Simulation summary

* rhombohedral W₃HfC₂N₂ (space group R-3m): OFR2 volume 11 Å³ per atom
* tetragonal Al₄InAs₄Sb (space group I-4m2), (001) biaxial strain, ε = +1.6%: LAK hole mass (harmonic mean over directions) 0.256 m_e
* orthorhombic GaMnZr₂Hf₃Sb₂ (space group Amm2), alternating spin-up and spin-down (100) planes: HSE03 computed band gap 0.0 eV
* orthorhombic niobium digermanide (space group Pnma): HSE12 density of states within about 0.4 eV of the Fermi level 0.386 states/eV per atom